PET-OMat-S (machine-learned potential) run on Y5Pt2Ag (#140), neutral Y antisite on the Ag site, 32-atom supercell, elemental reference states finished: formation enthalpy = 1.69 eV
SevenNet-l3i5 (machine-learned potential) run on RuPt2CuAl8 (#89), neutral Pt vacancy (next to 8 Al and 2 Cu), 24-atom supercell, elemental reference states finished: formation enthalpy = 2.67 eV
PET-OMat-S+D3(BJ) (machine-learned potential) run on β-CaB2H8 (#84), neutral H vacancy (site 3 of 3), 44-atom supercell, elemental reference states finished: formation enthalpy = 2.03 eV
SevenNet-l3i5 (machine-learned potential) run on V5GaGe2 (C2/c), neutral Ge-on-V antisite (6-fold site), 32-atom cell, from the pure elements finished: formation enthalpy = 0.96 eV
GGA-PBEsol run on Ir2Al3 (#164), neutral Al antisite on the Ir site, Al-rich environment, 45 atoms per supercell finished: formation enthalpy = -1.19 eV
PET-OMat-S+D3(BJ) (machine-learned potential) run on AgBiSBr2 (#63), neutral Ag vacancy, 30-atom supercell, elemental reference states finished: formation enthalpy = 0.52 eV
HSE06+D3(BJ) run on Zr4SnSe5Te5 (#156), neutral Se vacancy (site 2 of 5), 45-atom supercell, elemental reference states (remark: doubtful: it includes the strain energy of another functional's geometry) finished: formation enthalpy = 3.81 eV
r²SCAN+SOC run on Ti2Nb2CN3 (P4mm), neutral Nb vacancy (next to 4 C and 2 N), 32-atom cell, from the pure elements finished: formation enthalpy = 3.26 eV
HSE run on Cu2ZnI4 (I-42m), neutral I vacancy, 35-atom cell, from the pure elements (remark: doubtful: it includes the strain energy of another functional's geometry) finished: formation enthalpy = 3.04 eV
GGA-PBEsol run on BaTi4O6 (#123), neutral Ti vacancy (4-fold site), 33-atom supercell, elemental reference states finished: formation enthalpy = 3.18 eV
HSE run on Mg5LaY2 (#139), neutral La antisite on the Y site, 40-atom supercell, elemental reference states (remark: doubtful: it includes the strain energy of another functional's geometry) finished: formation enthalpy = 0.04 eV
GGA-PBEsol run on Sr2RuGa3 (#194), neutral Sr vacancy, 36-atom supercell, elemental reference states finished: formation enthalpy = 1.76 eV
HSE run on SrRh2Sn2 (#129), neutral Sr vacancy, 30-atom supercell, elemental reference states (remark: doubtful: it includes the strain energy of another functional's geometry) finished: formation enthalpy = 3.46 eV
LDA run on Ag2Cu3NiSn2 (#6), neutral Ag vacancy (next to 2 Ag, 4 Cu, 2 Ni and 4 Sn), 32-atom supercell, elemental reference states (remark: doubtful: it includes the strain energy of another functional's geometry) finished: formation enthalpy = 0.82 eV
SevenNet-l3i5 (machine-learned potential) run on HfNi6Si4 (#187), neutral H interstitial, 33-atom supercell, elemental reference states finished: formation enthalpy = 0.70 eV
r²SCAN+SOC run on La2Rh3Zn (#166), neutral Zn antisite on the Rh site, 24-atom supercell, elemental reference states finished: formation enthalpy = 0.78 eV
HSE run on manganese pyrovanadate (Mn2V2O7) (#2), neutral vanadium antisite on the Mn site, 66-atom supercell, elemental reference states (remark: doubtful: it includes the strain energy of another functional's geometry) finished: formation enthalpy = -1.38 eV
r²SCAN run on ZrIrPt2 (P4/mmm), neutral Pt vacancy, 32-atom cell, from the pure elements finished: formation enthalpy = 2.51 eV
r²SCAN+D3(BJ) run on CsNa2As (#59), neutral Na vacancy, 32-atom supercell, elemental reference states finished: formation enthalpy = 1.23 eV
PET-OMat-S (machine-learned potential) run on InGa3N2As2 (Cmm2), neutral Ga vacancy (site 2 of 2), 32-atom cell, from the pure elements finished: formation enthalpy = 0.74 eV
optB86b-vdW run on Ba2AgZn4Ge3 (#115), neutral Ag vacancy, 40-atom supercell, elemental reference states (remark: doubtful: it includes the strain energy of another functional's geometry) finished: formation enthalpy = 0.23 eV
r²SCAN+SOC run on Zr5Sn3Si (#193), neutral Sn vacancy, 36-atom supercell, elemental reference states (remark: doubtful: it includes the strain energy of another functional's geometry) finished: formation enthalpy = 3.89 eV
optB88-vdW run on In8TeS2Se5 (P3m1), neutral In vacancy (site 7 of 8), 48-atom cell, from the pure elements (remark: doubtful: it includes the strain energy of another functional's geometry) finished: formation enthalpy = 2.66 eV
PET-OMat-S (machine-learned potential) run on Mg3Ni8Sn (#8), neutral Mg vacancy (next to 4 Mg and 12 Ni), 36-atom supercell, elemental reference states finished: formation enthalpy = 2.21 eV
GGA-PBEsol run on PtPd3In4 (#166), neutral In vacancy (next to 5 Pd and 3 Pt), 32-atom supercell, elemental reference states (remark: doubtful) finished: formation enthalpy = 1.45 eV
r²SCAN run on In3GaAlSb5 (#44), neutral Sb vacancy (site 4 of 5), 30-atom supercell, elemental reference states finished: formation enthalpy = 2.74 eV
SevenNet-l3i5 (machine-learned potential) run on TaNb3As2P2 (#5), neutral P vacancy, 32-atom supercell, elemental reference states finished: formation enthalpy = 3.55 eV
LDA run on potassium magnesium chloride (KMgCl3) (#127), neutral Cl vacancy (4-fold site), 40-atom supercell, elemental reference states (remark: doubtful: it includes the strain energy of another functional's geometry) finished: formation enthalpy = 5.06 eV
r²SCAN run on Ti10VSb5 (#5), neutral Sb vacancy (next to 10 Ti), 32-atom supercell, elemental reference states finished: formation enthalpy = 3.98 eV
r²SCAN+D3(BJ)-ATM run on Y2LuAlO6 (#148), neutral H interstitial, 30-atom supercell, elemental reference states finished: formation enthalpy = 2.97 eV
GGA-PBEsol run on U3Ru2NiAl3 (#157), neutral Ru antisite on the U site, 27-atom supercell, elemental reference states finished: formation enthalpy = -0.05 eV
PBEsol+D3 run on AsTe2 (#4), neutral Te vacancy (site 1 of 4), As-rich environment, 36 atoms per supercell (remark: doubtful: it includes the strain energy of another functional's geometry) finished: formation enthalpy = 1.46 eV